Compound; Space group; System; Method; Remark; Result
bare (110) face of tungsten; -; "pentakis(dimethylamido)tantalum adsorbed on a full inhibitor layer of acetylacetone (enol) (bound by Hacac → C5H7O2* + ½ H2; 2.7 per nm²), less one molecule per cell,, lateral cell area: 1.48 nm²"; optB88-vdW//r²SCAN+rVV10; not checked against measurements; molecular adsorption energy (negative if bound) -1.19 eV
As replacing Si at the coincidence heterointerface of the tetragonal polymorph of WSi2, (110) face, and the Ta-terminated (0001) face of WC-prototype TaN; -; on the highest-compression Si site, 1 solute per 0.71 nm², 4:9 surface-cell ratio, 0.2° in-plane rotation, TaN under 3.1% and 2.3% strain; r2SCAN; "not checked against measurements; an idealized interface, with no sites tried inside the TaN"; segregation energy from a substitutional site in bulk WSi2 (negative if bound) -0.04 eV
wurtzite GaN with Zn on 12.5% of the cation sites and Ti on 12.5% of the cation sites; -; stress-free, one quasi-random Ga36Zn6Ti6N48 cell; r2SCAN; not checked against measurements; "lattice constant a 3.211 Å; lattice constant c 5.187 Å"
α-cristobalite SiO2(101) with 4.9 single silanols per nm²; -; "surface O atom (bonded to Si, and to Al of the adsorbate; 0.4 Å below the adsorbate-free surface's top heavy atom) beside the adsorbed product of the step O-AlMe(OiPr)* + NH3 → O-Al(NH2)(OiPr)* + CH4 (earlier: AlMe2(OiPr) monomer binds at O-H and loses Me as CH4), coverage 0.61 per nm²"; PBEsol ΔSCF on r²SCAN+rVV10 geometries; "its lab check passed, but had no case like this; the product may have lower forms"; "core-level O 1s binding energy (from the vacuum level of the adsorbate-free surface, calibrated to one measured line) 536.92 eV; core-level O 1s binding-energy shift (relative to the substrate's own line) -1.02 eV"
gaseous GaMe2(NEt2); -; -; PBE0-D3(BJ); -; "Ga-C distance (centre to ligand) 1.956 Å; Ga-N distance (centre to ligand) 1.825 Å; intrinsic atomic orbital charge on the central Ga 0.88 e; Bader charge on the central Ga 1.39 e"
gas-phase dissociative electron attachment e⁻ + ZrPhCl3 → ZrPhCl2 + Cl⁻; -; -; PBE0-D3(BJ)//ωB97X-D3(BJ); not checked against measurements; thermochemical threshold energy at 0 K 1.53 eV
two-atom system of uncharged Nb and Pd in free space; -; lowest electronic state found, classical scattering, repulsive part of the potential, vs. center-of-mass energy; scalar-relativistic LDA; not checked against measurements; "momentum-transfer cross section (at 100 eV) 4.53 Å²; momentum-transfer cross section (at 300 eV) 3.02 Å²; momentum-transfer cross section (at 1000 eV) 1.78 Å²; momentum-transfer cross section (at 3000 eV) 0.953 Å²"
zinc-blende GaAs; F-43m; B on Ga's site next to O on As's site, charge -1, atom: B with 1 O at 1.31 Å and 2 As at 2.13 Å, part of the defect; PBEsol ΔSCF on r²SCAN geometries; "such values missed their lab check, which had only other elements; one k-point can split like atoms by about 0.3 eV"; core-level B 1s binding-energy shift (relative to B on Ga's site at charge 0) 0.21 eV